r2SCAN on r2SCAN+rVV10 geometries gives reacted hexafluoroacetylacetone (enol) (split into C5HF6O2 (on Si) and H (on O)) on dried amorphous SiO2 surface with strained, exposed Si and a free OH density of 1.4 nm⁻² (coverage = 0.69/nm2) (remark: one small patch, and a learned potential made the glass; the surface is metastable, as it has a lower form; other products may be lower) a vacuum-level shift upon adsorption (vs. the adsorbate-free surface) of -0.12 eV.

r2SCAN on r2SCAN+rVV10 geometries gives intact adsorbed XeF2 on amorphous Al2O3 with 7.2 F per nm² (coverage 0.90 per nm²) (remark: one small patch, and a learned potential made the glass; the surface is metastable, as it has a lower form; at best metastable, as a reacted form is lower) a vacuum-level shift upon adsorption (vs. the adsorbate-free surface) of -0.85 eV.